First-principles data

formula  symmetry  theory  remark  average nearest-neighbor distance at the 6-coordinate Nb site [Å]
NbHfO4  P21/c  GGA-PBEsol  -  2.037
VNbO4  P2/m  GGA-PBE  not the ground state  2.010